Calculated properties

We ran PBEsol on Mo substituting for Cr in Ba2ZrCrO6 in Fm-3m (1 in 4) and found that its average DOS within approximately ±0.4 eV of the Fermi level is 0.244 states/eV per atom, its spin polarisation near the Fermi level is 74.35 %, its net magnetic moment of the simulation cell (spin only) is 7.964 Bohr magnetons and its largest atomic spin magnetic moment is 2.113 Bohr magnetons. We ran r2SCAN on Al5AsTe4 in Immm and found that its average DOS within approximately ±0.4 eV of the Fermi level is 0.327 states/eV per atom, its G_H is 33.47 GPa, its polycrystalline Young's modulus (Hill) is 84.85 GPa, its highest Gamma-point phonon wavenumber of the calculated cell is 255.1 cm⁻¹, its polycrystalline Poisson's ratio ν (Hill average) is 0.268 and its aggregate compressional wave velocity V_P is 4.553 km/s. When Ta3WCu4Al4 in Cm, No. 8 is calculated with r2SCAN, the average DOS within approximately ±0.4 eV of the Fermi level is 0.383 states/eV per atom. We ran r2SCAN on Hf2CuAgGe4 in P-4m2, No. 115 and found that its average DOS within approximately ±0.4 eV of the Fermi level is 0.353 states/eV per atom and its excess enthalpy over a mechanical mixture of P4/nmm HfCuGe2 and P4/nmm HfAgGe2 is 20.48 meV per atom. We ran r2SCAN on Hf2AgAuCu8 in P-4m2, No. 115 and found that its average DOS within approximately ±0.4 eV of the Fermi level is 0.411 states/eV per atom and its excess enthalpy over a mechanical mixture of F-43m HfAuCu4 and F-43m HfAgCu4 is -1.322 meV per atom. When silicon at the carbon position (SiC) in hafnium lead carbide MAX phase (1/8 substitution) is calculated with r2SCAN+SOC, the average DOS within approximately ±0.4 eV of the Fermi level is 0.380 states/eV per atom. We ran PBEsol on the neutral zinc vacancy (VZn) in BaSrAg2Zn2 in P-3m1, No. 164 (24-atom simulation cell) and found that its average DOS within approximately ±0.4 eV of the Fermi level is 0.623 states/eV per atom. We ran r2SCAN on rhodium at the niobium position (RhNb) in AlB2-type niobium diboride in P6/mmm, No. 191 (1/8 substitution) and found that its average DOS within approximately ±0.4 eV of the Fermi level is 0.313 states/eV per atom.